| Crystal | Case | Theory | Remark | Transition-state energy (relative to the separated reactants) [eV] | Activation barrier (from the adsorbed state) [eV] | Shift of the transition-state energy by the inhibitor (inhibited less uninhibited surface, each at its best site) [eV] | Reaction energy (from the separated reactants to the adsorbed products) [eV] | Reaction energy (from the separated reactants to the separated products) [eV] |
|---|---|---|---|---|---|---|---|---|
| a-SiO₂ with a surface OH coverage of 4.1 per nm² | reaction Mo(CO)6 → Mo(CO)5* + CO at a full inhibitor layer of trimethoxy(propyl)silane (bound by Si(nPr)(OMe)3 + H* → SiC5H13O2* + CH4O; 2.8 per nm²), less one molecule per cell,, 1.45 nm² cell | ωB97M-V//r2SCAN+rVV10 | not checked against measurements; one patch of a glass that a learned potential made; the slab has a lower form | 0.39 | 1.16 | 0.18 | -0.03 | -0.01 |